Crystal; Symmetry; Theory; Result
Ag2AlGaSe6Zn2; No. 1; HSE; "density 5.202 g/cm³; mean distance to the nearest neighbour 2.441 Å; lattice constant a 7.096 Å; lattice constant b 7.100 Å; lattice constant c 7.177 Å; mean distance from the Se site to its 4 nearest neighbours 2.517 Å"
intermetallic PdSn; No. 194; r²SCAN; "density 9.291 g/cm³; mean distance to the nearest neighbour 2.738 Å; lattice constant a 4.080 Å; lattice constant c 5.581 Å; mean distance from the Pd site to its 8 nearest neighbours 2.751 Å"